Simulation summary

When monoclinic bismuth diselenide (C2/m) is calculated with r²SCAN+rVV10, the Bi phonon band center is 73 1/cm and the Se phonon band center is 127 1/cm.

When tetragonal Co2 Dy1 Ge2 (I4/mmm) is calculated with DFT-r2SCAN, the Dy phonon band center is 96 1/cm, the Co phonon band center is 211 1/cm and the Ge phonon band center is 199 1/cm.

When GaSi3C3N (Pm) is calculated with DFT-r2SCAN, the Ga phonon band center is 236 1/cm, the Si phonon band center is 474 1/cm, the C phonon band center is 726 1/cm and the N phonon band center is 633 1/cm.

When tetragonal Nd4 O7 Se3 Si2 (I41/amd) is calculated with DFT-r2SCAN, the Nd phonon band center is 125 1/cm, the Si phonon band center is 574 1/cm, the O phonon band center is 475 1/cm and the Se phonon band center is 139 1/cm.